At the r2SCAN+SOC level, Al1 Ga2 Ru3 (space group Cmmm, #65) shows a N(E) within ~0.2 eV of E_F of 0.809 states/eV per atom. According to EAM (force field), Cu2NiPd4 (space group C2/m) has a bulk modulus B of 159 GPa. According to PET-OMAD-S (machine-learned potential), C21 Hf7 Mo2 Nb12 W7 (space group R3, #146) (distant dopant pair) (remark: doubtful: the cells may differ in a second way, such as a distortion that only some of them made, so their differences needn't come from the stated change) has a pair interaction energy (negative = attractive) of 0.975 eV. At the r2SCAN level, Si substituting for C in CsAgC2 (space group P42/mmc) (1 in 16) shows a substitution energy E_sub of 1.89 eV. At the LDA level, a substitutional Cs impurity at the K site (Cs_K) (site 2 of 2) in Cl6 K2 Na1 Sb1 (space group R3, #146) (1 in every 8 substituted) (remark: doubtful: it includes the strain energy of another functional's geometry) shows a substitution energy E_sub of -0.17 eV. According to r2SCAN, Al4 Co2 Cu1 Pt1 (space group I4/mmm, #139) has a mean atomic volume of 12.7 Å³ per atom. At the r2SCAN level, a substitutional C impurity at the N site (C_N) (site 2 of 3) in N3 W1 Y1 (space group Pm, #6) (1 in every 21 substituted) shows a unit-cell edge length a of 4.059 Å, a length of lattice vector b of 3.626 Å, a lattice parameter c of 5.574 Å, a mean dopant–nearest-neighbour distance of 1.859 Å and a volume change per atom of 0.671 %. At the HSE06 level, the Al4 Ir2 Rh1 Ti1(11-20) surface (space group R-3m, #166) (6.4-Å-thick slab) (remark: not the ground state; doubtful: it includes the strain energy of another functional's geometry) shows a surface energy σ of 1.81 J m⁻². According to PBEsol, a substitutional Pb impurity at the Ge site (Pb_Ge) in L12 Ni3Ge (space group Pm-3m, #221) (1 in every 8 substituted) has a substitution energy E_sub of 2.17 eV. At the PBEsol level, Ni2 P2 U1 (space group I4/mmm, #139) shows a net magnetic moment μ of 0.33 Bohr magnetons per atom. According to LDA, Cd2 Hg2 S5 Zn1 (space group F222, #22) has a calculated widest DOS gap near the Fermi level E_F of 0.246 eV and a calculated highest occupied to lowest unoccupied eigenvalue gap of 0.246 eV. At the PBEsol level, a substitutional Cl impurity at the O site (Cl_O) (4-fold site) in Ca1 Cu2 O3 (space group Pmmn, #59) (1 in every 24 substituted) shows a N(E) within ~0.4 eV of E_F of 0.269 states/eV per atom. According to PBEsol, Ba1 La1 O3 Sr1 (space group C2/c, #15) has a mean atomic volume of 17.8 Å³ per atom. At the PET-OMat-S (machine-learned potential) level, a substitutional Ag impurity at the Zn site (Ag_Zn) (site 5 of 5) in Cd1 S2 Se4 Zn5 (space group P1, #1) (1 in every 10 substituted) shows a substitution energy E_sub of 1.59 eV. According to LDA, K2Na2SSe (space group P4mm) has a calculated widest DOS gap near the Fermi level E_F of 1.996 eV and a calculated highest occupied to lowest unoccupied eigenvalue gap of 1.996 eV. According to PBEsol, a substitutional Au impurity at the B site (Au_B) in cubic boron arsenide (space group F-43m, #216) (1 in every 27 substituted) has a substitution energy E_sub of 3.19 eV. According to HSE06, a neutral In vacancy (site 3 of 4) in In7As5Sb2 (space group I-4m2) (28-atom cell) has a calculated highest occupied to lowest unoccupied eigenvalue gap of 0.000 eV. At the r2SCAN level, chromium (space group Im-3m, #229) shows a N(E) within ~0.4 eV of E_F of 0.680 states/eV per atom. At the r2SCAN+rVV10 level, the (100) surface of Sr2CoOsO6 (space group I4/m) (11.0 Å film) (remark: doubtful: the run may have ended in a false, metastable or unconverged electronic or spin state) shows an EA of 4.55 eV. According to PBEsol, the Fe1 Ga3 Sc3 Sn2(10-10) surface (space group P-62m, #189) (18.0-Å-thick slab) has a N(E) within ~0.2 eV of E_F of 0.522 states/eV per atom. At the r2SCAN level, a substitutional P impurity at the S site (P_S) in Ge2 Hg1 S2 (space group R-3m, #166) (1 in every 14 substituted) shows a unit-cell edge length a of 3.570 Å, an avg. dopant–NN distance (3 neighbors) of 2.377 Å and a volume change per atom of -1.819 %. At the HSE06 level, the (010) surface of Cs3NaTe4 (space group Immm) (12.9 Å film) shows an E_vac − E_VBM of 3.49 eV. According to LDA, a substitutional Pb impurity at the Tl site (Pb_Tl) (next to 2 At and 4 Br) in At1 Br3 Tl4 (space group Cmmm, #65) (1 in every 16 substituted) (remark: doubtful: it includes the strain energy of another functional's geometry) has a substitution energy E_sub of 1.10 eV. According to r2SCAN, the B2 Ti2 W1(1 0 0) surface (space group P4/mbm, #127) (12.0-Å-thick slab) has a N(E) within ~0.2 eV of E_F of 0.519 states/eV per atom.